First-principles data

| Crystal | Space group | Method | Result | lab value |
|---|---|---|---|---|
| gadolinium nickel borocarbide (GdNi2B2C) | I4/mmm, no. 139 | r2SCAN | avg. Im ε_inter for λ from 800 to 2500 nm 18 | - |
| ZrTa2NbB4 | Pmm2, no. 25 | r2SCAN | number of electrons in occupied 4d states per Zr atom 3.0; occupied Zr 4d band center relative to the Fermi level -2.41 eV; number of electrons in occupied 5d states per Ta atom 3.9; occupied Ta 5d band center relative to the Fermi level -2.69 eV; number of electrons in occupied 4d states per Nb atom 4.1; occupied Nb 4d band center relative to the Fermi level -2.88 eV | - |
| YScPdGa | Amm2 | r2SCAN | imaginary part of the interband dielectric function at 3 eV 9.5; imaginary part of the interband dielectric function at 5 eV 7.4 | - |
| Y6Al2Sn | Immm, no. 71 | r2SCAN | number of electrons in occupied 5p states per Sn atom 3.1; occupied Sn 5p band center relative to the Fermi level -2.26 eV | - |
| Tl2W3MoO12 | C2/m | HSE06 | computed band gap E_g 0.9 eV | - |
| ZrTiZn17 | R3m, no. 160 | r2SCAN | number of electrons in occupied 4d states per Zr atom 3.9; occupied Zr 4d band center relative to the Fermi level -1.98 eV; number of electrons in occupied 3d states per Ti atom 3.3; occupied Ti 3d band center relative to the Fermi level -1.32 eV; number of electrons in occupied 3d states per Zn atom 10; occupied Zn 3d band center relative to the Fermi level -8.03 eV | - |
| C10H10K2O8S2 | P21/c, no. 14 | r²SCAN+rVV10 | energy above the convex hull 150 meV/atom; atomisation energy per atom 4.83 eV/atom; ρ_calc 1.89 g cm⁻³ | - |
| Bi2AuPuO8 | P-1, no. 2 | r²SCAN shifted to the HSE06 gap | 589 nm refractive index for polarization 49° off the c-axis 2.31; 589 nm refractive index for polarization 47° off the c-axis 2.79; refractive index at 589 nm in a direction 44° from the a axis 2.89 | - |
| Co2PtSi4 | R-3m, no. 166 | r2SCAN | optical absorption per unit volume of a small spherical particle in water between 400 and 700 nm 18 μm²/μm³; optical absorption per unit volume of a small spherical particle in water between 700 and 1350 nm 6.6 μm²/μm³ | - |
| Ta2NbIr | P42/mmc | r2SCAN | Fermi-level DOS including spin-orbit effects 0.38 per eV per atom; cohesive energy including spin-orbit coupling 7.49 eV/atom | - |
| SrLaAgS3 | Pnma, no. 62 | r²SCAN+rVV10 | ∂E_g/∂p -36.0 meV/GPa; computed ∂E_g/∂(ln V) 1.82 eV; computed dE_g^dir/d ln V 1.82 eV; bulk modulus −V(∂P/∂V) 50.7 GPa | - |
| LaPdZn2Ga | Imm2, no. 44 | r2SCAN | La 5d projected DOS at the Fermi level (states/eV per La atom) 1.13; La 4f projected DOS at the Fermi level (states/eV per La atom) 0.086; Pd 4d projected DOS at the Fermi level (states/eV per Pd atom) 0.27; Zn 3d projected DOS at the Fermi level (states/eV per Zn atom) 0.015; Ga 4s projected DOS at the Fermi level (states/eV per Ga atom) 0.050; Ga 4p projected DOS at the Fermi level (states/eV per Ga atom) 0.65 | - |
| gadolinium titanate (Gd2Ti2O7) | C2/m, no. 12 | r²SCAN shifted to the HSE06 gap | refractive index extrapolated to infinite wavelength 1.93; ion-clamped dielectric constant 3.74; real part of the complex refractive index at 589 nm 1.97; long-wavelength birefringence 0.018; birefringence (λ = 589 nm) 0.020; Abbe number (ν_d) 34 | Gd2Ti2O7 (Fd-3m): refractive index = 2.34 (film, approximate) |
| Sr3NF3 | Pm-3m | r2SCAN | electron density-of-states effective mass 0.44 m_e; effective density of states in the conduction band at 300 K 7.4e+18 per cm³; spacing of the two lowest CBs 0.57 eV; hole effective mass 0.71 m_e; hole DOS effective mass 1.7 m_e; effective density of states for holes at T = 300 K 5.7e+19 per cm³ | - |
| Co4Pt | Imma, no. 74 | r2SCAN | average net Bader charge per Co atom 0.24 e; average net Bader charge per Pt atom -0.94 e | - |
| CuAl | I41/amd, no. 141 | r2SCAN | average net Bader charge per Cu atom -0.91 e; average net Bader charge per Al atom 0.91 e | - |
| V4Mo3Cr2 | C2/m, no. 12 | r2SCAN | C46 -3.8 GPa | - |
| Ba2La4Sb3N2 | I4/mmm, no. 139 | r²SCAN+rVV10 | N(E_F) 0.28 per eV per atom | - |
| La5P4S | I4/mmm, no. 139 | r²SCAN+rVV10 | C11 140 GPa; C12 70.5 GPa; C13 29.0 GPa; C33 184 GPa; C44 34.4 GPa; C66 78.0 GPa | - |
| Sc4Ni3Pt | R-3m, no. 166 | r2SCAN | plasma frequency ω_p 5.73 eV; √⟨v_F²⟩ 5.54 ×10⁵ m/s; product of resistivity and mean free path 8.65 ×10⁻¹⁶ Ω m²; minimum unscreened plasma frequency 5.68 eV; ω_p,max 5.83 eV; resistivity–mean free path product along the best axis 8.48 ×10⁻¹⁶ Ω m² | - |
| TaMnRuAl | F-43m, no. 216 | r2SCAN | bulk modulus B 216 GPa | - |
| CrMn2InN | P4/mmm, no. 123 | r2SCAN | average net Bader charge per Cr atom 0.77 e; average net Bader charge per Mn atom 0.71 e; average net Bader charge per In atom -0.50 e; average net Bader charge per N atom -1.69 e | - |
| Ca6HfO8 | Fm-3m, no. 225 | r²SCAN shifted to the HSE06 gap | refractive index extrapolated to infinite wavelength 1.81; ion-clamped dielectric constant 3.26; real part of the complex refractive index at 589 nm 1.83; Abbe number (ν_d) 45; direct absorption onset at α = 1 μm⁻¹ 6.22 eV; computed optical absorption onset relative to E_g 0.37 eV | - |
| CaIn2P2 | P63/mmc, no. 194 | r2SCAN | Bader volume averaged over Ca sites 13.8 Å3; Bader volume averaged over In sites 24.8 Å3; Bader volume averaged over P sites 30.3 Å3 | - |